Simulation summary

Calculations on Hg3AsSe3SI in P63mc, No. 186 with LDA (remark: doubtful: it includes the strain energy of another functional's geometry) yield an E_f of -0.24 eV/atom. With LDA, we obtain for a sheet of MnPtS4 (remark: doubtful: it includes the strain energy of another functional's geometry) an E_f of -0.45 eV/atom. Calculations on Ga3AlB2AsSb5 in Cm with PET-OMat-S (machine-learned potential) yield an E_f of 0.13 eV/atom. Calculations on Sn2Zr2S5Se3 in Pm, No. 6 with LDA (remark: doubtful: it includes the strain energy of another functional's geometry) yield an E_f of -0.92 eV/atom. With PET-OMat-S (machine-learned potential), we obtain for iron nickel silicide (FeNiSi2) in P21, No. 4 an E_f of -0.53 eV/atom. Calculations on a two-dimensional crystal of ScGeBiTe4 in R3m, No. 160 (1 layer thick) with LDA yield an E_f of -0.48 eV/atom. With PW91, we obtain for CsCrAs2Te7 in C2 (remark: doubtful: it includes the strain energy of another functional's geometry) an E_f of -0.16 eV/atom. With PBE, we obtain for RbAgHfTe3 in P21/m (remark: doubtful: it includes the strain energy of another functional's geometry) an E_f of -0.76 eV/atom.